Calculations on an isolated sheet of Ga6Te2SSe3 with HSEsol (remark: doubtful: it includes the strain energy of another functional's geometry) yield a mixing enthalpy ΔH_mix with respect to Ga2TeSe and Ga2SSe in the same 2D structure of -10.06 meV/atom.
Calculations on an isolated sheet of Ga6TeS2Se3 with r2SCAN (remark: doubtful: the cell and its end members may not have kept one structure) yield a mixing enthalpy ΔH_mix with respect to Ga2TeSe and Ga2SSe in the same 2D structure of -10.61 meV/atom.